Task: estimate the r2SCAN+rVV10 result for monoclinic KSc$_2$InSe$_4$ in P2/m, No. 10 (anion: Se).
Answer: ΔE$_{rxn}$ for hydrolytic decomposition yielding H$_2$Se -0.60 eV per H₂O